DFT results

Formula  Space group  System  Method  Remark  Result
Co  P63/mmc  free-standing 0.43 nm diameter [10-10] nanowire, 6 atoms per repeat  PBEsol  not checked against measurements  excess energy over the bulk crystal (0 K) 1.868 eV/atom; excess energy per nominal surface area (0 K) 3.12 J/m²
TiAl3  I4/mmm  unsupported 0.69-nm-thick nanosheet with (112) faces, made, D022 structure, 3 atomic layers  r2SCAN  not checked against measurements; magnetic here, unlike the bulk, perhaps spuriously  excess energy over the bulk crystal (0 K) 0.464 eV/atom; excess energy per nominal surface area (0 K) 1.63 J/m²
CoAl  Pm-3m  free-standing 0.84 nm diameter [111] nanowire, 24 atoms per repeat, as Al12Co12  RPBE on rescaled PBEsol geometries  not checked against measurements  excess energy over the bulk crystal (0 K) 0.795 eV/atom; excess energy per nominal surface area (0 K) 2.29 J/m²
ZrN  Fm-3m  unsupported 1.72-nm-thick nanosheet with (111) faces, made, 13-layer slab, Zr-terminated on both sides  PBEsol on rescaled r2SCAN geometries  not checked against measurements  excess energy over the bulk crystal (0 K, surplus atoms referred to Zr metal) 0.165 eV/atom; excess energy per nominal surface area (0 K, surplus atoms referred to Zr metal) 1.92 J/m²
Ta  Im-3m  freestanding [100]-oriented nanowire, 0.79 nm in diameter,, periodic cell containing 9 atoms  RPBE on rescaled r2SCAN geometries  not checked against measurements  excess energy over the bulk crystal (0 K) 1.392 eV/atom; excess energy per nominal surface area (0 K) 2.39 J/m²
Ir  Fm-3m  unsupported 4-nm-thick nanosheet with (111) faces, made, thickness of 18 atomic planes  PBEsol on rescaled r2SCAN geometries  not checked against measurements  excess energy over the bulk crystal (0 K) 0.118 eV/atom; excess energy per nominal surface area (0 K) 2.68 J/m²
AlRu  Pm-3m  freestanding [100]-oriented nanowire, 1.47 nm in diameter,, 38 atoms per unit cell, composition Al19Ru19  r2SCAN  not checked against measurements; magnetic here, unlike the bulk, perhaps spuriously  excess energy over the bulk crystal (0 K) 0.601 eV/atom; excess energy per nominal surface area (0 K) 2.66 J/m²
Ru  P63/mmc  unsupported 2.35-nm-thick nanosheet with (10-10) faces, made, 20-atomic-layer slab, Ru-terminated on both sides with an unrelaxed first interlayer spacing of 0.78 Å  r2SCAN  not checked against measurements; magnetic here, unlike the bulk, perhaps spuriously  excess energy over the bulk crystal (0 K) 0.229 eV/atom; excess energy per nominal surface area (0 K) 3.17 J/m²
NiSi2  Fm-3m  unsupported 2.18-nm-thick nanosheet with (111) faces, made, 21-atomic-layer slab, Si-terminated on both sides, unrelaxed spacing of 0.78 Å to the subsurface Ni layer  r2SCAN  not checked against measurements  excess energy over the bulk crystal (0 K) 0.086 eV/atom; excess energy per nominal surface area (0 K) 1.15 J/m²
Pt  Fm-3m  freestanding [111]-oriented nanowire, 0.44 nm in diameter,, periodic cell containing 7 atoms  r2SCAN on rescaled PBEsol geometries  not checked against measurements  excess energy over the bulk crystal (0 K) 1.999 eV/atom; excess energy per nominal surface area (0 K) 2.34 J/m²
Os  P63/mmc  free-standing 0.44 nm diameter [2-1-10] nanowire, 3 atoms per repeat  PBEsol on rescaled r2SCAN geometries  not checked against measurements  excess energy over the bulk crystal (0 K) 3.375 eV/atom; excess energy per nominal surface area (0 K) 4.29 J/m²
Cu  Fm-3m  unsupported 0.51-nm-thick nanosheet with (110) faces, made, thickness of 4 atomic planes  PBEsol on rescaled r2SCAN geometries  not checked against measurements  excess energy over the bulk crystal (0 K) 0.533 eV/atom; excess energy per nominal surface area (0 K) 1.90 J/m²
Mo3Si  Pm-3n  free-standing 0.55 nm diameter [100] nanowire, 8 atoms per repeat, as Mo6Si2  PBEsol on rescaled r2SCAN geometries  not checked against measurements  excess energy over the bulk crystal (0 K) 2.013 eV/atom; excess energy per nominal surface area (0 K) 3.08 J/m²
NbAs  I41md  unsupported 0.59-nm-thick nanosheet with (001) faces, made, 4 atomic layers thick, inequivalent surfaces, Nb termination on top  r2SCAN  not checked against measurements; magnetic here, unlike the bulk, perhaps spuriously  excess energy over the bulk crystal (0 K) 0.743 eV/atom; excess energy per nominal surface area (0 K) 1.98 J/m²
Mo  Im-3m  freestanding [100]-oriented nanowire, 1.69 nm in diameter,, periodic cell containing 45 atoms  PBEsol on rescaled r2SCAN geometries  not checked against measurements  excess energy over the bulk crystal (0 K) 0.776 eV/atom; excess energy per nominal surface area (0 K) 3.40 J/m²
CoSi2  Fm-3m  unsupported 0.44-nm-thick nanosheet with (100) faces, made, 3-layer slab, Si-terminated on both sides  PBEsol on rescaled r2SCAN geometries  not checked against measurements  excess energy over the bulk crystal (0 K, surplus atoms referred to diamond Si) 0.648 eV/atom; excess energy per nominal surface area (0 K, surplus atoms referred to diamond Si) 1.84 J/m²
AlNi  Pm-3m  unsupported 0.72-nm-thick nanosheet with (100) faces, made, 5-layer slab, Al-terminated on both sides  r2SCAN  not checked against measurements  excess energy over the bulk crystal (0 K, surplus atoms referred to Al metal) 0.308 eV/atom; excess energy per nominal surface area (0 K, surplus atoms referred to Al metal) 1.50 J/m²
Au  Fm-3m  free-standing 1.52 nm diameter [110] nanowire, 30 atoms per repeat  PBEsol on rescaled r2SCAN geometries  not checked against measurements  excess energy over the bulk crystal (0 K) 0.324 eV/atom; excess energy per nominal surface area (0 K) 1.14 J/m²
ScAl3  Pm-3m  unsupported 1.89-nm-thick nanosheet with (111) faces, made, thickness of 8 atomic planes  r2SCAN  not checked against measurements  excess energy over the bulk crystal (0 K) 0.153 eV/atom; excess energy per nominal surface area (0 K) 1.35 J/m²
PtAl  P213  free-standing 1.2 nm diameter [100] nanowire, 38 atoms per repeat, as Al19Pt19  RPBE on rescaled r2SCAN geometries  not checked against measurements  excess energy over the bulk crystal (0 K) 0.465 eV/atom; excess energy per nominal surface area (0 K) 1.50 J/m²
TaP  I41md  free-standing 0.92 nm diameter [110] nanowire, 20 atoms per repeat, as Ta10P10  PBEsol on rescaled r2SCAN geometries  not checked against measurements  excess energy over the bulk crystal (0 K) 1.105 eV/atom; excess energy per nominal surface area (0 K) 2.63 J/m²
MoSi2  I4/mmm  unsupported 1.13-nm-thick nanosheet with (110) faces, made, thickness of 5 atomic planes  r2SCAN  not checked against measurements  excess energy over the bulk crystal (0 K) 0.338 eV/atom; excess energy per nominal surface area (0 K) 2.30 J/m²
AlIr  Pm-3m  unsupported 3.14-nm-thick nanosheet with (100) faces, made, 21-layer slab, Al-terminated on both sides  r2SCAN  not checked against measurements; magnetic here, unlike the bulk, perhaps spuriously  excess energy over the bulk crystal (0 K, surplus atoms referred to Al metal) 0.087 eV/atom; excess energy per nominal surface area (0 K, surplus atoms referred to Al metal) 1.64 J/m²
MoP  P-6m2  unsupported 0.48-nm-thick nanosheet with (0001) faces, made, 3-layer slab, Mo-terminated on both sides  RPBE on rescaled r2SCAN geometries  not checked against measurements  excess energy over the bulk crystal (0 K, surplus atoms referred to Mo metal) 1.152 eV/atom; excess energy per nominal surface area (0 K, surplus atoms referred to Mo metal) 3.02 J/m²